DFT results

| Formula | Case | Functional | Remark | Result |
|---|---|---|---|---|
| Si(111) capped by a monolayer of H, one on each topmost Si | etch step (*Si)3SiH + Br2(g) → (*Si)3SiBr + HBr(g) (Br2 replacing H), 1.15 nm² surface cell | rev-vdW-DF2//r²SCAN+rVV10 | not checked against measurements | energy of adsorption before the reaction step (negative if bound) -0.34 eV; best-site net reaction energy including product desorption, relative to the separated reactants -1.85 eV |
| 2×1-reconstructed silicon (001) surface passivated with hydrogen | reaction SnCl2(g) + H* → SnHCl2* (insertion in a surface bond) at a surface Ge atom next to Si, 2.36 nm² supercell | r²SCAN+rVV10 | not checked against measurements | energy change on reactant adsorption (adsorbed minus separated) -0.68 eV; reaction energy ΔEr with respect to the isolated reactants -0.70 eV |
| 2×1-reconstructed Ge(001), otherwise H-terminated | reaction SiH4(g) → SiH3* + H* (dissociative adsorption) at the two atoms of one dimer (bare Ge and bare Ge), 2.56 nm² surface cell | RPBE//r²SCAN+rVV10 | not checked against measurements | energy of adsorption before reaction, with negative values for bound states 0.20 eV; energy of reaction, from isolated reactants to product -0.98 eV |
| α-cristobalite SiO2(101) with 4.9 single silanols per nm² | reaction O-H* + SiMe3Cl → O-SiMe2Cl* + CH4 (first ligand exchange), 1.63 nm² cell | RPBE//r²SCAN+rVV10 | not checked against measurements | energy of adsorption before reaction, with negative values for bound states 0.14 eV; E(separated products, best site found) − E(separated reactants) -1.10 eV |
| 4H-SiC(0001), with one OH on each top Si atom | reaction O-H* + SiMe3(NMe2) → O-SiMe3* + HNMe2 (first ligand exchange), 0.98 nm² cell | RPBE//r²SCAN+rVV10 | not checked against measurements; on the hexagonally stacked one of this polytype's two terraces | energy of adsorption before reaction, with negative values for bound states 0.41 eV; E_rxn (separated products vs. separated reactants) 0.31 eV; reaction energy to the adsorbed product state, referenced to the separated reactants, before desorption 0.51 eV; product desorption energy -0.20 eV |
| chlorinated rutile TiO2(110), with 2.6 terminal Cl and 2.6 bridging Cl per nm² | etch step *TiCl + HCl(g) → *TiCl-Cl + H (on 1 O) (HCl splitting its H-Cl bond), 1.15 nm² cell | rev-vdW-DF2//r²SCAN+rVV10 | not checked against measurements; includes the strain of a crowded layer; sensitive to the slab's thickness | energy of adsorption before the reaction step (negative if bound) -0.56 eV |